DFT results

- outward H diffusion at stepped Rh(211), re-emergence of the weakest-bound H (15.5 nm⁻², 11/cell) from the most stable site up to 2.15 Å under the surface to the most stable surface site, other adatoms remaining on top, no tunneling: r2SCAN+rVV10 + harmonic transition-state theory on rescaled rev-vdW-DF2 geometries and vibrations (remark: not checked against measurements; the slab may have a lower magnetic state) lg(k/s⁻¹) at 200 °C 10.6, lg(k/s⁻¹) at 300 °C 11.0, lg(k/s⁻¹) at 400 °C 11.3